First-principles data

Calculations on AlS (space group R3̄m, #166) with r2SCAN+rVV10 (remark: without LO-TO splitting) yield a highest-frequency Γ mode without LO–TO splitting of 502 cm⁻¹. With r²SCAN, we obtain for KGdTe2 (space group R-3m) (remark: without LO-TO splitting) a highest-frequency Γ mode without LO–TO splitting of 147 cm⁻¹. With r²SCAN, we obtain for MoRu₃ (space group P6₃/mmc, #194) (remark: without LO-TO splitting) a highest-frequency Γ mode without LO–TO splitting of 236 cm⁻¹. With vdW-DF2, we obtain for Li₆AsO₅I (space group F4̄3m, #216) (remark: without LO-TO splitting) a highest-frequency Γ mode without LO–TO splitting of 721 cm⁻¹.